Task: estimate the r²SCAN+rVV10 with HSE06 band edges result for cubic AuZn (110) on top of cubic GaSb (110) (remark: this method failed a lab check: a barrier's change between two metals on one substrate).
Answer: Φ_Bn 0.406 eV and Φ_Bp 0.208 eV